First-principles data

* amorphous SiO2 with 4.1 OH per nm², band of the O-H stretch of hydrogen-bonded OH bonded to Si (one mode per cell) at the reacting site before the step O-H* + O-Hf(OMe)3* → (O)2Hf(OMe)2* + MeOH (earlier: Hf(OMe)4 monomer binds at O-H and loses OMe as MeOH), 1.5 nm² cell: r²SCAN+rVV10 (remark: not checked against measurements; one small patch, and a learned potential made the glass) integrated IR absorption intensity per cell, polarised along the surface normal 3.5 km/mol